DFT results

According to GGA-PBEsol, rhombohedral SnSc2C in #166 has a frequency of the lowest Γ-point optical mode (negative values denote imaginary frequencies) of 91.85 cm⁻¹, a phonon-limited basal-plane resistivity at 300 K of 16.44 uOhm cm, a ρph(300 K) along c of 85.98 uOhm cm, an electron-phonon coupling strength λ of 0.314 and an electron MFP at 300 K of 7.824 nm. At the optB88-vdW level, monoclinic GaSn2CuO4 in #12 (+1% uniaxial strain along [001]) shows a calculated E_gap of 1.23 eV. According to PET-OMat-S (machine-learned potential), trigonal La3Sb2Te in #164 has an elastic modulus C44 of 41.89 GPa, a Voigt-Reuss-Hill Poisson ratio ν_VRH of 0.280, an aggregate compressional wave velocity VP of 3.725 km s⁻¹, an aggregate shear-wave velocity VS of 2.059 km s⁻¹ and a θD from the mean sound velocity of 209.2 K. At the r2SCAN+rVV10 level, BaPt2In in R-3m shows a cell volume per atom of 25.4 Å3/atom. According to PET-OMat-S (machine-learned potential), orthorhombic Zn2Sc2Ba in #65 (remark: without LO-TO splitting) has a highest phonon wavenumber at q = 0 (without LO–TO splitting) of 210 cm⁻¹. At the r²SCAN level, KLaSTe in R3m shows a highest zone-center phonon frequency of the computed cell of 205.4 cm⁻¹. At the optPBE-vdW level, monoclinic Hg3K6O in #12 shows a formation energy from the elements of -0.51 eV atom⁻¹. At the LDA level, Ti2Ta3WC3 in P3m1 shows a cell volume per atom of 12.8 Å3/atom. At the r²SCAN level, tetragonal BiSc2SbSe2 in #99 shows a cell volume per atom of 25.1 Å3/atom. At the TM level, trigonal Cd5MgS2Te4 in #156 shows an electron effective mass m* of 0.11 m₀. At the GGA-PBEsol level, tetragonal CuLaOTe in #129 (remark: doubtful) shows a direction-averaged optical dielectric constant of 9.347 and a zero-frequency electronic refractive index (directional average) of 3.057. At the PET-OMAD-S (machine-learned potential) level, Mg4Ga4P3N in I4mm shows a cell volume per atom of 17.6 Å3/atom. At the r²SCAN level, monoclinic Ge2SnTe4 in #12 shows a cell volume per atom of 30.4 Å3/atom. According to LDA, triclinic Cd5PbTe3S3 in #1 has an electron effective mass m* of 0.16 m₀. At the r²SCAN level, Mg4Hg2Se4TeS in Cm shows an electron effective mass m* of 0.15 m₀. According to MS2, CaMgPd2Al2 in P-3m1 has a formation energy from the elements of -0.62 eV atom⁻¹.